[rev-vdW-DF2] dissociation step *Rh(CH2CHCH2)(CO) → *Rh(CO) + *CH2CHCH2 on the (110) facet of RhAl terminated by both Al and Rh (remark: close to its periodic image, so may depend on the cell's size): dTS(Rh-C), breaking bond = 3.56 angstrom, modulus of the imaginary harmonic frequency of the transition structure on a rigid slab = 96 1/cm, net Bader charge of the adsorbate at the transition state = -1.51 e, E_ZPE(TS) − E_ZPE(IS) = -0.07 eV